{"compound": "MnRu2Co3", "space_group": "C2/m", "system": "on the lattice of MnFe2Co3", "method": "hybrid DFT (HSE06)", "density of states within about 0.2 eV of the Fermi level [states/eV per atom]": 0.413, "spin polarisation near the Fermi level [%]": -12.19, "largest spin moment on one atom [μB]": 3.393}
{"compound": "Al3 Ru1", "space_group": "P63/mmc", "method": "DFT-PBEsol", "density of states within about 0.2 eV of the Fermi level [states/eV per atom]": 0.261}